Computed values

When the gas-phase protolysis SiH3N(CH3)2 + CH3C(O)OH → SiH2(N(CH3)2)(OC(CH3)(O)) + H2 is calculated with ωB97X-D3(BJ), the Si-H distance (reacting bond in the first reactant) is 1.49 Å, the Si-H Mayer bond order (reacting bond in the first reactant) is 0.95, the Hirshfeld charge on the Si in the first reactant is 0.34 e, the H-O distance (reacting bond in the second reactant) is 0.97 Å and the H-O Mayer bond order (reacting bond in the second reactant) is 0.95. When the second intermediate in the aqueous cleavage of the Si-H bond of SiH(GeH3)2-H (a cluster model of SiGe) by water (helped by NH3) (3 further explicit waters, etchant at 1 mol/L, associative path; at this point: with the bond broken and a new group on the center) is calculated with B3LYP-D4/C-PCM, the Si-H distance (bond to the leaving group) is 5.497 Å, the Si-O distance (new bond) is 1.665 Å and the angle between the new bond and the bond to the leaving group is 37 degrees. When the second transition state in the aqueous cleavage of the Si-H bond of SiF3-H by F⁻ with NH4⁺ (3 further explicit waters, etchant at 1 mol/L, its parts already together, associative path; at this point: Si-O forms) is calculated with B3LYP-D4/C-PCM, the Si-H distance (bond to the leaving group) is 1.472 Å, the magnitude of the imaginary frequency is 76 cm-1, the Si-O distance (forming bond) is 2.864 Å and the angle between the forming bond and the bond to the leaving group is 71 degrees. When the intermediate in the aqueous cleavage of the Si-H bond of Si(OH)3-H by HF with H3O⁺ (3 further explicit waters, etchant at 1 mol/L, its parts already together, associative path; at this point: adduct) is calculated with B3LYP-D4/C-PCM, the Si-H distance (bond to the leaving group) is 1.482 Å, the Si-F distance (new bond) is 1.743 Å and the angle between the new bond and the bond to the leaving group is 89 degrees. We ran B3LYP-D4/C-PCM on the second transition state in the aqueous cleavage of the Si-H bond of SiH(GeH3)2-H (a cluster model of SiGe) by NH2O⁻ (3 further explicit waters, etchant at 1 mol/L, associative path; at this point: Si-H breaks and 2 H transfers) and found that its Si-H distance (bond to the leaving group) is 2.124 Å and its magnitude of the imaginary frequency is 651 cm-1.